r2SCAN+rVV10 gives Mg32Te31 [Pm-3m] (no spin) a heat of formation of -0.95 eV/atom.